Relaxed structures from a DFT study of these cases:
- tetrakis(dimethylamido)molybdenum adsorbed on a full inhibitor layer of aniline (bound by aniline → C6H6N* + ½ H2; 2.7 per nm²) on bare W(110)
- the reaction Mo(NMe2)4 → C8H23MoN4* + H* (by C-H scission; Mo(NMe2)4 = tetrakis(dimethylamido)molybdenum) at a full inhibitor layer of aniline (bound by aniline → C6H6N* + ½ H2; 2.7 per nm²) on bare W(110)
- the reaction [C6H5N]H* + Mo(NMe2)4 → [C6H5N]Mo(NMe2)3* + HNMe2 (Mo(NMe2)4 = tetrakis(dimethylamido)molybdenum) at a full inhibitor layer of aniline (bound by aniline → C6H6N* + ½ H2; 2.7 per nm²) on bare W(110)
- the reaction Mo(NMe2)4 → Mo(NMe2)3* + NMe2* (Mo(NMe2)4 = tetrakis(dimethylamido)molybdenum) at a full inhibitor layer of aniline (bound by aniline → C6H6N* + ½ H2; 2.7 per nm²) on bare W(110)
- tetrakis(dimethylamido)molybdenum adsorbed on a full inhibitor layer of aniline (bound by aniline → C6H6N* + ½ H2; 2.7 per nm²), less one molecule per cell, on bare W(110)
- the reaction Mo(NMe2)4 → C8H23MoN4* + H* (by C-H scission; Mo(NMe2)4 = tetrakis(dimethylamido)molybdenum) at a full inhibitor layer of aniline (bound by aniline → C6H6N* + ½ H2; 2.7 per nm²), less one molecule per cell, on bare W(110)
- the reaction [C6H5N]H* + Mo(NMe2)4 → [C6H5N]Mo(NMe2)3* + HNMe2 (Mo(NMe2)4 = tetrakis(dimethylamido)molybdenum) at a full inhibitor layer of aniline (bound by aniline → C6H6N* + ½ H2; 2.7 per nm²), less one molecule per cell, on bare W(110)
- the reaction Mo(NMe2)4 → Mo(NMe2)3* + NMe2* (Mo(NMe2)4 = tetrakis(dimethylamido)molybdenum) at a full inhibitor layer of aniline (bound by aniline → C6H6N* + ½ H2; 2.7 per nm²), less one molecule per cell, on bare W(110)

They can include metastable forms and reference structures, such as a clean host or a free molecule. Learned potentials proposed many of the starting structures, and made any amorphous part.

A slab (C32H48MoN8W84), relaxed in r2SCAN+rVV10 with the first 42 atoms held:
173
Lattice="12.9382 0 0 -5.9863 11.47 0 0 0 30" pbc="T T F"
W 3.862 0.273 6
W 11.586 0.819 6
W 6.373 1.365 6
W 1.159 1.912 6
W 8.883 2.458 6
W 3.669 3.004 6
W -1.545 3.55 6
W 6.179 4.096 6
W 0.965 4.643 6
W 8.69 5.189 6
W 3.476 5.735 6
W -1.738 6.281 6
W 5.986 6.827 6
W 0.772 7.374 6
W 8.497 7.92 6
W 3.283 8.466 6
W -1.931 9.012 6
W 5.793 9.558 6
W 0.579 10.104 6
W -4.635 10.651 6
W 3.09 11.197 6
W 0 0 8.235
W 7.724 0.546 8.235
W 2.51 1.092 8.235
W 10.235 1.639 8.235
W 5.021 2.185 8.235
W -0.193 2.731 8.235
W 7.531 3.277 8.235
W 2.317 3.823 8.235
W 10.042 4.37 8.235
W 4.828 4.916 8.235
W -0.386 5.462 8.235
W 7.338 6.008 8.235
W 2.124 6.554 8.235
W -3.09 7.101 8.235
W 4.635 7.647 8.235
W -0.579 8.193 8.235
W 7.145 8.739 8.235
W 1.931 9.285 8.235
W -3.283 9.832 8.235
W 4.441 10.378 8.235
W -0.772 10.924 8.235
W -1.549 3.557 10.446
W 6.195 4.066 10.448
W 0.767 7.401 10.434
W 3.283 8.457 10.448
W 0.59 10.111 10.435
W 3.1 11.174 10.447
W 3.879 0.293 10.46
W 11.587 0.843 10.459
W 6.359 1.351 10.475
W 1.156 1.916 10.527
W 8.887 2.456 10.479
W 3.656 3.004 10.523
W 0.97 4.643 10.494
W 8.701 5.195 10.462
W 3.465 5.739 10.49
W -1.752 6.283 10.464
W 5.987 6.82 10.461
W 8.49 7.921 10.478
W -1.936 9.017 10.461
W 5.799 9.558 10.513
W -4.633 10.657 10.492
W 10.26 1.71 12.577
W 7.553 3.308 12.589
W 4.887 4.808 12.645
W -0.386 5.509 12.559
W 7.298 6.04 12.643
W 2.084 6.557 12.649
W -0.601 8.186 12.607
W -3.289 9.783 12.606
W 4.392 10.421 12.603
W 7.8 0.564 12.7
W 2.601 1.043 12.703
W -0.183 2.775 12.685
W 10.029 4.4 12.701
W -3.062 7.125 12.675
W 4.618 7.647 12.715
W 7.075 8.745 12.688
W 1.92 9.268 12.699
W -0.727 10.897 12.657
W 12.78 0.019 12.821
W 5.08 2.118 12.865
W 2.263 3.89 12.861
N 2.632 5.549 14.411
N 9.912 5.75 14.44
N 1.015 3.053 14.464
C 4.012 5.932 14.585
C 0.125 9.502 14.563
C -5.188 10.337 14.585
C -3.822 10.965 14.563
C 6.205 0.529 14.7
C 1.001 1.648 14.679
C 6.357 5.154 14.689
C 2.261 0.943 14.822
C 4.937 4.832 14.787
H 8.986 5.708 14.848
C 6.827 6.524 14.82
C 5.811 7.596 14.831
C 1.56 9.385 14.843
C 2.31 10.622 14.773
C -0.572 10.778 14.786
C 7.659 0.469 14.861
N 5.505 1.78 14.86
H -0.647 4.765 14.887
C 4.401 7.296 14.891
H -0.463 8.617 14.88
H 7.779 9.291 14.909
C -0.264 1.035 14.992
C 6.596 11.097 15.049
H 7.018 4.372 15.069
H -3.067 10.361 15.075
H 3.341 10.593 15.136
H 11.838 1.663 15.281
H 0.68 3.587 15.263
H 4.617 3.952 15.345
H 2.066 5.617 15.253
H 8.16 1.276 15.38
H 3.717 7.964 15.398
H 6.088 8.502 15.358
H -1.451 10.812 15.415
H 3.027 1.341 15.487
C -2.138 6.151 15.465
H 7.666 6.693 15.493
H 1.896 8.579 15.488
H 5.738 10.604 15.489
C -0.875 5.574 15.589
H 2.871 3.552 16.296
H -3.493 7.6 16.298
C -2.524 7.122 16.401
C -0.031 5.929 16.637
Mo 5.535 2.12 16.807
H 0.92 5.423 16.772
H 9.215 2.902 16.965
H 0.946 1.036 17.149
H 7.97 4.998 17.13
H 0.112 10.005 17.337
N 7.153 3.058 17.399
C 3.014 3.731 17.362
H 6.223 4.955 17.422
C -1.67 7.488 17.432
H -2.331 10.582 17.39
H 8.451 1.408 17.54
H 3.054 4.819 17.532
C -0.417 6.893 17.559
H 1.294 11.277 17.645
N 5.279 0.434 17.74
C 8.461 2.49 17.655
C 7.17 4.486 17.685
H 11.52 1.422 17.755
H -0.365 2.853 17.841
N 4.226 3.095 17.83
H 2.143 3.332 17.903
C 0.316 10.901 17.94
H 3.209 0.701 18.046
H 6.521 10.672 18.042
N 0.662 1.045 18.123
H -1.985 8.242 18.145
C -2.022 11.386 18.077
C -0.536 1.857 18.256
H -4.67 10.539 18.342
H 0.241 7.167 18.375
C -5.555 11.144 18.546
H 8.794 2.721 18.678
H 7.364 4.654 18.755
H 0.359 10.595 18.996
H -2.011 10.958 19.091
H -0.781 1.972 19.315
C 4.347 3.193 19.279
H 5.283 2.746 19.613
H 4.327 4.244 19.599
H -5.744 11.12 19.622
H 3.513 2.676 19.771

A slab (C30H41MoN7W84), relaxed in r2SCAN+rVV10 with the first 42 atoms held:
163
Lattice="12.9382 0 0 -5.9863 11.47 0 0 0 30" pbc="T T F"
W 3.862 0.273 6
W 11.586 0.819 6
W 6.373 1.365 6
W 1.159 1.912 6
W 8.883 2.458 6
W 3.669 3.004 6
W -1.545 3.55 6
W 6.179 4.096 6
W 0.965 4.643 6
W 8.69 5.189 6
W 3.476 5.735 6
W -1.738 6.281 6
W 5.986 6.827 6
W 0.772 7.374 6
W 8.497 7.92 6
W 3.283 8.466 6
W -1.931 9.012 6
W 5.793 9.558 6
W 0.579 10.104 6
W -4.635 10.651 6
W 3.09 11.197 6
W 0 0 8.235
W 7.724 0.546 8.235
W 2.51 1.092 8.235
W 10.235 1.639 8.235
W 5.021 2.185 8.235
W -0.193 2.731 8.235
W 7.531 3.277 8.235
W 2.317 3.823 8.235
W 10.042 4.37 8.235
W 4.828 4.916 8.235
W -0.386 5.462 8.235
W 7.338 6.008 8.235
W 2.124 6.554 8.235
W -3.09 7.101 8.235
W 4.635 7.647 8.235
W -0.579 8.193 8.235
W 7.145 8.739 8.235
W 1.931 9.285 8.235
W -3.283 9.832 8.235
W 4.441 10.378 8.235
W -0.772 10.924 8.235
W -1.55 3.556 10.447
W 6.199 4.067 10.448
W 0.763 7.401 10.43
W 3.285 8.457 10.444
W 0.59 10.114 10.434
W 3.101 11.174 10.446
W 3.882 0.291 10.46
W 11.588 0.843 10.463
W 6.358 1.351 10.477
W 1.156 1.914 10.532
W 8.888 2.458 10.479
W 3.654 3.001 10.517
W 0.968 4.641 10.493
W 8.698 5.195 10.466
W 3.462 5.739 10.484
W -1.754 6.283 10.464
W 5.988 6.82 10.463
W 8.487 7.919 10.481
W -1.935 9.019 10.461
W 5.8 9.559 10.515
W -4.634 10.658 10.495
W 10.261 1.712 12.582
W 7.559 3.311 12.593
W 4.873 4.818 12.624
W -0.39 5.507 12.555
W 2.077 6.558 12.64
W -0.607 8.192 12.605
W -3.285 9.785 12.605
W 4.395 10.422 12.605
W 7.809 0.557 12.698
W 2.615 1.044 12.698
W -0.184 2.775 12.693
W 10.023 4.396 12.707
W 7.288 6.032 12.667
W -3.063 7.127 12.67
W 4.614 7.644 12.715
W 7.076 8.747 12.687
W 1.92 9.259 12.682
W -0.72 10.897 12.674
W 12.781 0.022 12.834
W 5.099 2.13 12.844
W 2.258 3.89 12.863
N 2.599 5.568 14.41
N 9.911 5.751 14.436
N 1.026 3.044 14.472
C 3.978 5.958 14.563
C 0.111 9.517 14.576
C -5.169 10.33 14.58
C -3.8 10.957 14.557
C 6.277 0.532 14.689
C 1.015 1.638 14.692
C 6.301 5.136 14.736
C 2.346 10.56 14.707
C 7.736 0.431 14.845
C 2.278 0.936 14.81
N 5.662 1.834 14.826
C 4.879 4.843 14.765
H 8.982 5.72 14.837
C 5.805 7.585 14.833
C 1.551 9.349 14.82
C -0.554 10.81 14.803
H -0.643 4.775 14.913
C 6.797 6.49 14.856
C 4.387 7.312 14.888
H -0.493 8.648 14.898
H 7.799 9.28 14.892
C -0.237 1.02 15.031
H 6.937 4.347 15.127
H -3.042 10.361 15.074
H 3.379 10.5 15.071
C 6.623 11.084 15.07
H 11.864 1.646 15.326
H 0.693 3.579 15.27
H 4.497 3.981 15.294
H 2.037 5.648 15.254
H 8.256 1.169 15.441
H 3.711 7.988 15.394
H 6.095 8.491 15.351
H 3.039 1.329 15.476
C -2.143 6.17 15.455
H 7.634 6.642 15.537
H 1.867 8.543 15.475
H 5.771 10.587 15.515
H -1.408 10.874 15.47
H 8.585 3.069 15.611
C -0.88 5.596 15.598
H -3.505 7.633 16.25
C -2.537 7.157 16.371
C -0.043 5.974 16.644
C 8.642 3.237 16.69
Mo 5.782 2.079 16.776
H 9.033 4.253 16.841
H 0.91 5.474 16.794
H 1.089 10.775 16.852
H 9.39 2.544 17.108
H 2.279 3.077 17.11
H 3.624 5.133 17.213
N 7.349 3.103 17.338
C -1.689 7.549 17.397
N 4.353 3.165 17.502
H 5.367 5.011 17.474
C -0.435 6.959 17.543
H 2.993 1.563 17.687
C 3.024 2.647 17.795
C 4.405 4.596 17.769
C 0.586 10.805 17.812
N 5.741 0.52 17.941
H -0.025 9.897 17.898
H -2.012 8.318 18.09
H 0.222 7.253 18.353
H 1.346 10.777 18.607
C 7.418 3.606 18.702
H 7.663 4.678 18.711
H 2.722 2.906 18.82
H 4.24 4.785 18.839
H 6.466 3.469 19.217
C 5.188 0.582 19.289
H 8.197 3.085 19.276
H 4.602 1.486 19.437
H -1.447 11.183 19.471
H 5.984 0.557 20.045

A slab (C26H42MoN7W84), relaxed in r2SCAN+rVV10 with the first 42 atoms held:
160
Lattice="12.9382 0 0 -5.9863 11.47 0 0 0 27.5" pbc="T T F"
W 3.862 0.273 6
W 11.586 0.819 6
W 6.373 1.365 6
W 1.159 1.912 6
W 8.883 2.458 6
W 3.669 3.004 6
W -1.545 3.55 6
W 6.179 4.096 6
W 0.965 4.643 6
W 8.69 5.189 6
W 3.476 5.735 6
W -1.738 6.281 6
W 5.986 6.827 6
W 0.772 7.374 6
W 8.497 7.92 6
W 3.283 8.466 6
W -1.931 9.012 6
W 5.793 9.558 6
W 0.579 10.104 6
W -4.635 10.651 6
W 3.09 11.197 6
W 0 0 8.235
W 7.724 0.546 8.235
W 2.51 1.092 8.235
W 10.235 1.639 8.235
W 5.021 2.185 8.235
W -0.193 2.731 8.235
W 7.531 3.277 8.235
W 2.317 3.823 8.235
W 10.042 4.37 8.235
W 4.828 4.916 8.235
W -0.386 5.462 8.235
W 7.338 6.008 8.235
W 2.124 6.554 8.235
W -3.09 7.101 8.235
W 4.635 7.647 8.235
W -0.579 8.193 8.235
W 7.145 8.739 8.235
W 1.931 9.285 8.235
W -3.283 9.832 8.235
W 4.441 10.378 8.235
W -0.772 10.924 8.235
W 3.871 0.277 10.444
W 0.757 7.402 10.441
W 0.59 10.103 10.433
W 3.115 11.165 10.422
W 11.591 0.839 10.465
W 6.355 1.362 10.465
W 1.151 1.922 10.533
W 8.882 2.451 10.477
W 3.639 3.014 10.485
W -1.555 3.557 10.45
W 6.204 4.08 10.473
W 0.962 4.647 10.498
W 8.689 5.173 10.462
W 3.462 5.743 10.49
W -1.747 6.296 10.464
W 6 6.813 10.468
W 8.494 7.915 10.484
W 3.29 8.445 10.451
W -1.924 9.034 10.479
W 5.809 9.551 10.517
W -4.63 10.663 10.502
W 7.848 0.52 12.595
W 10.253 1.692 12.6
W 10.015 4.365 12.609
W 4.853 4.857 12.638
W -0.443 5.531 12.575
W -3.093 7.134 12.619
W -3.28 9.827 12.633
W 4.414 10.41 12.585
W 2.634 1.067 12.709
W 5.034 2.153 12.658
W -0.199 2.793 12.701
W 7.52 3.259 12.717
W 7.369 5.993 12.717
W 2.055 6.559 12.669
W 4.639 7.614 12.727
W -0.618 8.237 12.65
W 7.104 8.736 12.697
W 1.934 9.236 12.668
W -0.684 10.93 12.706
W 12.798 0.027 12.834
W 2.271 3.915 12.869
N 6.277 2.111 14.377
N 2.667 5.577 14.434
N 0.999 3.104 14.468
C 6.616 0.708 14.556
C 4.051 5.976 14.593
C -5.075 10.366 14.624
C -3.727 11.037 14.594
C 1.016 1.698 14.688
C 0.091 9.761 14.717
C 2.464 10.503 14.694
C 8.032 0.436 14.759
C 2.301 1.029 14.826
C 4.977 4.881 14.824
C 5.864 7.638 14.834
C 1.52 9.422 14.843
C -0.383 11.148 14.84
C 6.397 5.202 14.859
C 6.862 6.555 14.896
C 4.442 7.346 14.892
C -0.215 1.042 15.028
H 7.908 9.33 14.971
H 3.488 10.317 15.043
H -0.588 9.004 15.126
H -2.943 10.497 15.132
C 6.694 11.104 15.081
H 6.043 2.597 15.243
H 0.608 3.65 15.233
H 8.64 1.152 15.302
H 11.87 1.637 15.334
H 7.063 4.455 15.274
H 2.131 5.568 15.3
H 6.137 8.56 15.334
H 4.598 4.017 15.363
H 7.791 6.748 15.422
H 3.763 8.01 15.414
H 3.004 1.444 15.544
H -1.41 6.525 15.477
H 1.781 8.563 15.452
H 5.852 10.592 15.528
H -1.228 11.391 15.478
H 10.248 3.124 15.849
H 9.372 4.654 15.828
H -3.034 8.348 15.874
H 8.523 3.141 16.227
C 9.461 3.701 16.359
C -1.303 6.454 16.573
H -1.047 5.419 16.816
H -0.469 7.105 16.873
C -2.89 8.213 16.959
N -2.545 6.834 17.237
H -2.094 8.907 17.27
H 7.172 7.16 17.48
H -3.813 8.49 17.472
N 9.783 3.909 17.76
H 6.076 5.844 17.92
H 10.764 2.064 18.059
C 6.761 6.605 18.321
H 9.024 2.031 18.385
C 9.928 2.652 18.469
Mo 9.656 5.66 18.577
H 6.166 7.296 18.933
N 7.829 6.024 19.112
H 10.125 2.833 19.527
H -0.832 4.367 19.668
H 6.6 4.537 20.005
N -2.233 5.83 20.2
C 7.306 5.331 20.283
H -0.115 5.85 20.333
C -0.965 5.157 20.409
H 8.121 4.885 20.857
H 6.774 6.032 20.94
H -3.376 7.424 20.942
H -1.621 7.69 21.03
C -2.417 6.937 21.125
H -0.924 4.698 21.407
H -2.408 6.581 22.164

A slab (C26H42MoN7W84), relaxed in r2SCAN+rVV10 with the first 42 atoms held:
160
Lattice="12.9382 0 0 -5.9863 11.47 0 0 0 27.5" pbc="T T F"
W 3.862 0.273 6
W 11.586 0.819 6
W 6.373 1.365 6
W 1.159 1.912 6
W 8.883 2.458 6
W 3.669 3.004 6
W -1.545 3.55 6
W 6.179 4.096 6
W 0.965 4.643 6
W 8.69 5.189 6
W 3.476 5.735 6
W -1.738 6.281 6
W 5.986 6.827 6
W 0.772 7.374 6
W 8.497 7.92 6
W 3.283 8.466 6
W -1.931 9.012 6
W 5.793 9.558 6
W 0.579 10.104 6
W -4.635 10.651 6
W 3.09 11.197 6
W 0 0 8.235
W 7.724 0.546 8.235
W 2.51 1.092 8.235
W 10.235 1.639 8.235
W 5.021 2.185 8.235
W -0.193 2.731 8.235
W 7.531 3.277 8.235
W 2.317 3.823 8.235
W 10.042 4.37 8.235
W 4.828 4.916 8.235
W -0.386 5.462 8.235
W 7.338 6.008 8.235
W 2.124 6.554 8.235
W -3.09 7.101 8.235
W 4.635 7.647 8.235
W -0.579 8.193 8.235
W 7.145 8.739 8.235
W 1.931 9.285 8.235
W -3.283 9.832 8.235
W 4.441 10.378 8.235
W -0.772 10.924 8.235
W 3.871 0.276 10.444
W -1.556 3.557 10.448
W 0.758 7.403 10.442
W 0.591 10.105 10.433
W 3.116 11.165 10.421
W 11.59 0.837 10.464
W 6.354 1.363 10.463
W 1.151 1.921 10.531
W 8.881 2.452 10.477
W 3.639 3.013 10.483
W 6.205 4.081 10.475
W 0.963 4.648 10.496
W 8.688 5.174 10.465
W 3.463 5.743 10.489
W -1.747 6.296 10.464
W 6 6.813 10.47
W 8.493 7.914 10.486
W 3.29 8.445 10.451
W -1.925 9.033 10.479
W 5.81 9.55 10.516
W -4.629 10.661 10.502
W 7.852 0.521 12.597
W 10.256 1.693 12.599
W 10.017 4.365 12.61
W 4.851 4.859 12.638
W -0.442 5.532 12.574
W -3.091 7.13 12.623
W -0.616 8.237 12.65
W -3.277 9.824 12.635
W 4.414 10.411 12.585
W 2.633 1.065 12.709
W 5.032 2.154 12.655
W -0.201 2.792 12.692
W 7.52 3.261 12.718
W 7.367 5.993 12.728
W 2.054 6.558 12.668
W 4.636 7.614 12.726
W 7.104 8.735 12.699
W 1.932 9.238 12.674
W -0.685 10.932 12.704
W 12.801 0.025 12.833
W 2.272 3.914 12.862
N 6.269 2.12 14.375
N 2.663 5.57 14.431
N 0.999 3.099 14.452
C 6.608 0.718 14.552
C 4.044 5.974 14.593
C -5.074 10.364 14.623
C -3.723 11.032 14.595
C 1.023 1.694 14.679
C 0.097 9.77 14.716
C 2.466 10.526 14.686
C 8.024 0.456 14.759
C 2.308 1.025 14.826
C 4.973 4.882 14.825
C 5.844 7.643 14.845
C 1.529 9.439 14.84
C -0.385 11.154 14.838
C 6.391 5.213 14.879
C 6.845 6.566 14.924
C 4.426 7.346 14.892
C -0.208 1.041 15.021
H 7.908 9.328 14.969
H 3.493 10.346 15.032
H -0.58 9.01 15.121
H -2.941 10.485 15.129
C 6.698 11.105 15.082
H 6.028 2.604 15.241
H 0.592 3.645 15.207
H 8.619 1.179 15.306
H 11.882 1.641 15.326
H 7.059 4.466 15.295
H 2.125 5.56 15.296
H 6.113 8.57 15.338
H 4.593 4.017 15.361
H 3.739 8.009 15.404
H 3.011 1.44 15.545
H 7.767 6.771 15.456
H -2.141 6.896 15.517
H 1.8 8.593 15.463
H 5.854 10.596 15.53
H -1.232 11.392 15.474
H 10.723 4.042 15.783
H 8.999 3.691 15.947
H 0.339 6.885 15.88
H 10.174 2.389 16.135
C 9.996 3.454 16.349
C -2.242 6.876 16.616
H -3.177 6.364 16.857
C 0.135 6.866 16.964
H -2.308 7.916 16.967
H 1.204 4.063 17.119
N -1.114 6.176 17.22
H 0.106 7.912 17.306
H 1.018 2.329 17.479
H 0.96 6.361 17.474
N 10.077 3.738 17.771
C 1.168 3.326 17.923
H 8.115 3.125 18.235
H 9.332 1.846 18.374
H 2.152 3.322 18.412
C 9.153 2.92 18.534
Mo -1.426 4.791 18.524
N 0.125 3.676 18.868
H 9.249 3.133 19.601
H -0.02 1.724 19.701
H 8.983 5.696 19.809
C 0.123 2.769 20.008
N -1.903 5.604 20.219
H 1.077 2.826 20.55
C 9.703 6.092 20.527
H -3.286 7.19 20.498
H -0.676 3.038 20.703
H 0.087 5.779 20.856
C -0.903 6.153 21.121
H -0.879 7.251 21.09
H 9.393 5.776 21.533
H -1.113 5.858 22.159

A slab (C26H42MoN7W84), relaxed in r2SCAN+rVV10 with the first 42 atoms held:
160
Lattice="12.9382 0 0 -5.9863 11.47 0 0 0 27.5" pbc="T T F"
W 3.862 0.273 6
W 11.586 0.819 6
W 6.373 1.365 6
W 1.159 1.912 6
W 8.883 2.458 6
W 3.669 3.004 6
W -1.545 3.55 6
W 6.179 4.096 6
W 0.965 4.643 6
W 8.69 5.189 6
W 3.476 5.735 6
W -1.738 6.281 6
W 5.986 6.827 6
W 0.772 7.374 6
W 8.497 7.92 6
W 3.283 8.466 6
W -1.931 9.012 6
W 5.793 9.558 6
W 0.579 10.104 6
W -4.635 10.651 6
W 3.09 11.197 6
W 0 0 8.235
W 7.724 0.546 8.235
W 2.51 1.092 8.235
W 10.235 1.639 8.235
W 5.021 2.185 8.235
W -0.193 2.731 8.235
W 7.531 3.277 8.235
W 2.317 3.823 8.235
W 10.042 4.37 8.235
W 4.828 4.916 8.235
W -0.386 5.462 8.235
W 7.338 6.008 8.235
W 2.124 6.554 8.235
W -3.09 7.101 8.235
W 4.635 7.647 8.235
W -0.579 8.193 8.235
W 7.145 8.739 8.235
W 1.931 9.285 8.235
W -3.283 9.832 8.235
W 4.441 10.378 8.235
W -0.772 10.924 8.235
W 11.602 0.837 10.423
W 3.266 8.447 10.444
W 0.584 10.097 10.442
W 3.105 11.171 10.432
W 3.862 0.279 10.463
W 6.364 1.365 10.461
W 1.146 1.924 10.461
W 8.878 2.47 10.468
W 3.675 3.015 10.465
W -1.557 3.591 10.457
W 6.185 4.074 10.456
W 0.96 4.639 10.49
W 8.686 5.198 10.484
W 3.463 5.74 10.522
W -1.75 6.288 10.486
W 5.987 6.816 10.498
W 0.767 7.372 10.503
W 8.495 7.941 10.488
W -1.923 9.025 10.48
W 5.787 9.542 10.487
W -4.634 10.649 10.46
W 10.301 1.648 12.514
W 12.846 0.005 12.644
W 2.534 1.086 12.596
W 7.34 6.032 12.628
W -3.105 7.097 12.62
W 4.393 10.378 12.565
W 7.776 0.559 12.657
W -0.192 2.798 12.681
W 7.657 3.224 12.674
W 2.301 3.72 12.679
W 4.922 4.831 12.705
W 2.121 6.47 12.715
W -0.608 8.164 12.656
W 7.112 8.767 12.737
W 1.911 9.313 12.697
W -0.756 10.883 12.662
W 5.118 2.175 12.776
W 10.038 4.423 12.758
W -0.466 5.471 12.78
W 4.581 7.76 12.776
W -3.306 9.838 12.784
N 1.233 2.323 14.254
H 9.891 1.413 14.439
N 2.298 4.999 14.361
C 1.225 0.894 14.496
N 9.107 3.462 14.477
C 0.156 9.594 14.481
C 5.92 5.803 14.646
C 2.48 0.18 14.716
C 6.083 0.591 14.685
C 3.509 5.647 14.663
C -0.034 0.272 14.811
C 7.53 0.612 14.817
N 5.359 1.789 14.816
C 3.373 7.067 14.77
C 5.798 7.279 14.767
H -0.38 8.662 14.777
C -4.82 9.539 14.814
C 1.591 9.542 14.808
C 6.876 10.301 14.793
C -0.61 10.812 14.787
C 2.256 10.823 14.771
C 4.739 4.963 14.861
C -3.553 10.216 14.943
C 9.941 2.387 15.015
C 4.518 7.88 15.007
H 3.322 0.744 15.114
H 1.489 2.853 15.079
H 1.575 5.035 15.087
H 6.795 5.399 15.128
H 2.394 7.404 15.073
H 3.281 10.848 15.148
H 10.969 2.722 15.16
H 6.642 7.761 15.234
H 5.998 9.854 15.237
H 12.116 0.844 15.276
H 5.892 2.481 15.337
H 8.425 5.242 15.3
H -3.301 7.089 15.28
H 8.113 8.583 15.315
H 7.923 1.44 15.387
H 4.763 4.05 15.443
H 4.414 8.832 15.508
H -1.443 10.78 15.465
C 8.631 4.232 15.623
H 1.915 8.843 15.568
H -2.834 9.753 15.603
Mo -0.62 5.664 15.716
H 9.57 2.017 15.983
H 7.731 3.778 16.068
H 9.392 4.307 16.4
C -3.243 7.035 16.373
H 2.015 3.96 16.609
N 0.515 7.029 16.639
N -0.122 4.042 16.747
H -1.001 8.514 16.735
N -2.158 6.176 16.785
H 8.731 6.676 16.762
H -3.102 8.048 16.774
H 2.276 5.898 16.994
H 1.228 2.437 17.056
H -1.044 2.19 17.211
C 1.182 3.531 17.163
C -0.078 8.223 17.232
H 0.607 9.078 17.178
H 10.827 3.596 17.329
C 1.675 6.684 17.443
C -1.097 3.251 17.494
H 2.332 7.558 17.558
H 1.353 3.747 18.227
C -2.17 6.063 18.241
H -0.298 8.051 18.294
H 1.383 6.362 18.457
H -0.884 3.303 18.572
H 9.943 5.413 18.565
H -1.233 5.647 18.607
H -2.33 7.041 18.709
